reidite (zirconium orthosilicate) (I4_1/a, #88), Be-for-Si substitution, 1/4 substitution; DFT (r2SCAN); calculated largest energy gap near the Fermi level: 3.817 eV; calculated energy gap between occupied and unoccupied states: 0.137 eV; vs experiment: undoped ZrSiO4 (amorphous): band gap 6.0 eV